Simulation summary

crystal & case & theory & remark & result \\
\hline
C interstitial near SiO2 on polar-face 4H-SiC & 2.4 Å into the 4H-SiC from interface 2, the C face, (000-1), of 4H-SiC against SiO2, bonded to 2 C at charge +2, bonded to 2 C + 2 Si at charge -2 & DFT-HSE06 & one site in one model; this method missed its lab check & thermodynamic charge-state transition energy (+1/0) measured from the valence band top of amorphous SiO2 3.73 eV; thermodynamic transition level (+1/0), energy below the conduction band minimum of amorphous SiO2 3.74 eV; thermodynamic transition level ε(0/-1) relative to the 4H-SiC valence band maximum 2.83 eV; 0/-1 ionization level below the CBM of 4H-SiC 0.31 eV; thermodynamic charge-state transition energy (0/-1) measured from the valence band top of amorphous SiO2 5.21 eV; thermodynamic transition level (0/-1), energy below the conduction band minimum of amorphous SiO2 2.26 eV \\
O vacancy near the interface of SiO2 on Si(001) under 1.5% biaxial tension & 2.7 Å into the amorphous SiO2 from interface 1, at a site bonded to 2 Si & DFT-HSE06 & one site in one model; one charge is only metastable; not converged with the cell's size; this method missed its lab check & thermodynamic charge-state transition energy (+2/0) measured from the valence band top of amorphous SiO2 2.10 eV; thermodynamic transition level (+2/0), energy below the conduction band minimum of amorphous SiO2 5.37 eV \\
oxygen vacancy near the SiO2/GaN(1-100) interface & 1.4 Å into the amorphous SiO2 from interface 2, at a site bonded to 2 Si & DFT-HSE06 & one site in one model; a metastable level; this method missed its lab check & thermodynamic charge-state transition energy (+1/0) measured from the valence band top of amorphous SiO2 2.39 eV; thermodynamic transition level (+1/0), energy below the conduction band minimum of amorphous SiO2 5.08 eV \\